[rigid-ion Morse (force field)] Mg2SiGeO6 [Amm2], 2 + 2 superlattice: bulk elastic modulus = 204 GPa
[SevenNet-0 (machine-learned potential)] tetragonal CuHg2GaSe4 [No. 121]: bulk elastic modulus = 49 GPa